Calculated properties

Crystal & Theory & Remark & Interatomic distance R(Ir-O) of the newly created bond in the first product [Å] & Ir-O Mayer BO (bond formed, product 1) & Charge on Ir in the first product from Hirshfeld population analysis [e] \\
\hline
bimolecular gas-phase O-transfer step from IrCl(CO)$_{2}$ + N$_{2}$O to IrOCl(CO)$_{2}$ + N$_{2}$ & ωB97X-D3(BJ) & a ground state's spin is unsure & 1.80 & 1.52 & 0.14 \\